DFT results

asymmetric Σ75 grain boundary (3 -4 0)/(2 -11 10) (52.2°) of Ir (fcc) with N at the interface, lowest-energy configuration from the search, coverage 3.61 nm⁻² by PBEsol+SOC + Landauer transport (remark: the same calculation in r2SCAN missed its lab check on pure metals' clean boundaries; the solute changed the boundary's structure) → ΔRA relative to the clean boundary 0.119 fΩ m², areal resistance 0.731 fΩ m², mean probability of electron backscattering into the (3 -4 0) grain for incidence from that grain 58.8 %, mean probability of electron backscattering into the (2 -11 10) grain for incidence from that grain 58.3 %, ballistic Landauer conductance per unit area 0.8012 ×10¹⁵ S/m²